Sr16Cu7MnO28 (P1)
functional: r²SCAN+U
formation energy: -2.29 eV per atom

zinc diarsenide (P2₁/c, #14)
functional: DFT (r2SCAN)
formation energy: -0.23 eV per atom
experiment: formation enthalpy -7.6 kcal/mol, or -0.11 eV/atom (298 K)

ZrNb₂Al₄ (I4/mmm, #139)
functional: DFT (r2SCAN)
formation energy: -0.47 eV per atom

nevskite (bismuth monoselenide) (P-3m1, #164)
functional: r²SCAN+rVV10
formation energy: -0.36 eV per atom
experiment: formation enthalpy -46.1 kJ/mol (298.15 K)

Ti₂Co₃Sn (P-3m1, #164)
functional: DFT (r2SCAN)
formation energy: -0.39 eV per atom

In3GaN4 (Cm)
functional: hybrid DFT (HSE06)
formation energy: -0.04 eV per atom

ZrSn15O32 (Fmmm)
functional: B3LYP
formation energy: -1.78 eV per atom

TlIn₂₆P₂₇ (F-43m, #216)
functional: r²SCAN+rVV10
formation energy: -0.33 eV per atom

Na₂FeCl₄ (Pbam, #55)
functional: r²SCAN+U+rVV10
formation energy: -1.71 eV per atom

YHf3O (Pm-3m)
functional: DFT (r2SCAN)
formation energy: -0.91 eV per atom

SrTa₄O₁₁ (P6₃22, #182)
functional: hybrid DFT (HSE06)
formation energy: -3.06 eV per atom

mercuric peroxide (C2/m, #12)
functional: hybrid DFT (HSE06)
formation energy: 0.13 eV per atom